Formula; Symmetry; Functional; Remark; ΔEf [eV atom⁻¹]
TaPdSi; P-62m; PBEsol; -; -0.62
ordered MgS0.25Se0.75; Amm2, no. 38; TM; -; -1.30
NaMgCuSe2; P2/c; LDA; doubtful: it includes the strain energy of another functional's geometry; -0.75
PtLi2Cu4; I4/mmm; r2SCAN; -; -0.11
Ga4AlP2Sb3; Cm; r2SCAN; -; -0.33
GaAl2As3; Pmn21, no. 31; r2SCAN; -; -0.57
LuBiO2I2; P4mm, no. 99; r2SCAN+D3(BJ); -; -2.13
Ti2Mo2C3; I4/mmm, no. 139; LAK; doubtful: it includes the strain energy of another functional's geometry; -0.39
Sr2PtZn; P4/mmm, no. 123; HSE06; doubtful: it includes the strain energy of another functional's geometry; -0.45
Rb2ZrClI3Br2; Cm, no. 8; PBEsol; -; -1.64
Be3Mn3Se4Te2; P3m1; LDA; "not the ground state; doubtful: it includes the strain energy of another functional's geometry"; -0.10
IrRuCuAl; F-43m; WC; -; -0.20